First-principles data

Co₃Sc₂Sn (space group P6₃/mmc, hexagonal) by DFT (r2SCAN) -> plasma frequency 2.71 eV, rms Fermi velocity 2.91 ×10⁵ m/s, resistivity times mean free path 22.0 ×10⁻¹⁶ Ω m², lowest plasma frequency 2.21 eV, highest plasma frequency 3.51 eV, resistivity times mean free path along best axis 14.7 ×10⁻¹⁶ Ω m²
Hf₅NiRu₄ (space group P4/mmm, tetragonal) by DFT (r2SCAN) -> plasma frequency 3.07 eV, rms Fermi velocity 4.40 ×10⁵ m/s, resistivity times mean free path 26.0 ×10⁻¹⁶ Ω m², lowest plasma frequency 2.75 eV, highest plasma frequency 3.21 eV, resistivity times mean free path along best axis 24.1 ×10⁻¹⁶ Ω m²
CoGa₂Mn (space group P4/mmm, tetragonal) by DFT (r2SCAN) -> plasma frequency 4.79 eV, rms Fermi velocity 5.38 ×10⁵ m/s, resistivity times mean free path 12.3 ×10⁻¹⁶ Ω m², lowest plasma frequency 4.33 eV, highest plasma frequency 5.60 eV, resistivity times mean free path along best axis 9.19 ×10⁻¹⁶ Ω m²
AuPdY₂ (space group Amm2, orthorhombic) by DFT (r2SCAN) -> plasma frequency 4.01 eV, rms Fermi velocity 5.09 ×10⁵ m/s, resistivity times mean free path 16.8 ×10⁻¹⁶ Ω m², lowest plasma frequency 3.24 eV, highest plasma frequency 4.43 eV, resistivity times mean free path along best axis 14.2 ×10⁻¹⁶ Ω m²
hexagonal diamond tin (space group P6₃/mmc, hexagonal) by DFT (r2SCAN) -> plasma frequency 0.53 eV, rms Fermi velocity 4.12 ×10⁵ m/s, resistivity times mean free path 827 ×10⁻¹⁶ Ω m², lowest plasma frequency 0.30 eV, highest plasma frequency 0.62 eV, resistivity times mean free path along best axis 657 ×10⁻¹⁶ Ω m²
Y5Au4In (space group P4/mmm) by DFT (r2SCAN) -> plasma frequency 4.49 eV, rms Fermi velocity 5.72 ×10⁵ m/s, resistivity times mean free path 14.7 ×10⁻¹⁶ Ω m², lowest plasma frequency 4.00 eV, highest plasma frequency 4.72 eV, resistivity times mean free path along best axis 13.2 ×10⁻¹⁶ Ω m²
CuIn₅Pu (space group P4/mmm, tetragonal) by DFT (r2SCAN) -> plasma frequency 3.34 eV, rms Fermi velocity 4.20 ×10⁵ m/s, resistivity times mean free path 23.2 ×10⁻¹⁶ Ω m², lowest plasma frequency 2.05 eV, highest plasma frequency 3.82 eV, resistivity times mean free path along best axis 18.2 ×10⁻¹⁶ Ω m²
SrAu2Zn6 (space group P4/mmm) by DFT (r2SCAN) -> plasma frequency 6.93 eV, rms Fermi velocity 11.1 ×10⁵ m/s, resistivity times mean free path 11.9 ×10⁻¹⁶ Ω m², lowest plasma frequency 5.33 eV, highest plasma frequency 7.60 eV, resistivity times mean free path along best axis 9.80 ×10⁻¹⁶ Ω m²
Ba₂BiRh₄Sb₃ (space group P4̄m2, tetragonal) by DFT (r2SCAN) -> plasma frequency 3.66 eV, rms Fermi velocity 4.25 ×10⁵ m/s, resistivity times mean free path 16.2 ×10⁻¹⁶ Ω m², lowest plasma frequency 1.80 eV, highest plasma frequency 4.29 eV, resistivity times mean free path along best axis 11.7 ×10⁻¹⁶ Ω m²
Au₂Ge₂Nd (space group I4/mmm, tetragonal) by DFT (r2SCAN) -> plasma frequency 5.20 eV, rms Fermi velocity 9.29 ×10⁵ m/s, resistivity times mean free path 17.2 ×10⁻¹⁶ Ω m², lowest plasma frequency 5.04 eV, highest plasma frequency 5.52 eV, resistivity times mean free path along best axis 15.0 ×10⁻¹⁶ Ω m²
La₂NiS₅Ti (space group Cmc2₁, orthorhombic) by DFT (r2SCAN) -> plasma frequency 0.25 eV, rms Fermi velocity 1.36 ×10⁵ m/s, lowest plasma frequency 0.20 eV, highest plasma frequency 0.30 eV, resistivity times mean free path along best axis 810 ×10⁻¹⁶ Ω m², spin polarisation of current 49 %
InIrTi (space group C2/m, monoclinic) by DFT (r2SCAN) -> plasma frequency 4.33 eV, rms Fermi velocity 4.81 ×10⁵ m/s, resistivity times mean free path 14.0 ×10⁻¹⁶ Ω m², lowest plasma frequency 3.85 eV, highest plasma frequency 5.00 eV, resistivity times mean free path along best axis 10.9 ×10⁻¹⁶ Ω m²